First-principles data

| Formula | Space group | Method | Computed VBM–CBM gap [eV] |
|---|---|---|---|
| tetragonal ScPt5As | P4/mmm | LDA | 0.00 |